## rock-salt lutetium monoselenide (Fm-3m, no. 225)
anisotropic Eliashberg theory in PBEsol results
superconducting temperature by anisotropic Eliashberg theory: 5.1 K

## Br2 Se2 Sn3 (R-3m, no. 166)
r2SCAN+rVV10 results
calculated band gap: 0.48 eV

## Bi2 In1 Na1 O6 (P2_1, no. 4)
r2SCAN results
calculated least direct gap: 1.76 eV

## LiNbO3-type zinc tin trioxide (R3c, no. 161), wavelength: 1550
at 1550 nm, r2SCAN carried to HSE06's gap by Miller's rule results
largest phase-matched effective d at 1550 nm: 1.23 pm/V
phase-matched d²/n³ at 1550 nm: 0.19 pm²/V²
powder's d at 1550 nm: 1.12 pm/V
d for like polarisations at 1550 nm in the best direction: 1.54 pm/V

## B4 Li5 Ti1 (R-3m, no. 166)
r2SCAN results
formation energy: -0.42 eV per atom

## C3 Ta1 Zr2 (P-3m1, no. 164)
r2SCAN results
formation energy: -0.93 eV per atom

## TiNbB4 (P6/mmm)
r2SCAN results
formation energy: -0.95 eV per atom

## As1 Be1 (F-43m, no. 216)
r2SCAN+rVV10 results
density: 4.10 g/cm³
cohesive energy: 3.37 eV/atom
states at Fermi level: 0.56 per eV per atom

## Li4 Ni3 Zn3 (P4/mmm, no. 123)
r2SCAN results
remark: the magnetic order is undecided
largest atomic moment: 0.30 μB
magnetisation: 0.02 T
size of the spin polarisation at Fermi level: 7 %
lead of parallel spins over the best other order: 0.1 meV per magnetic atom

## Bi1 Br4 Cs1 (P4/nbm, no. 125)
r2SCAN+rVV10 results
net magnetic moment: 0.00 μB per atom

## CsMnI3 (P63/mmc)
r2SCAN+U results
density: 4.53 g/cm³
energy above competing phases: -4 meV/atom

## Au1 Ba1 F1 Te1 (P4/nmm, no. 129)
r2SCAN+rVV10 results
formation energy: -2.09 eV per atom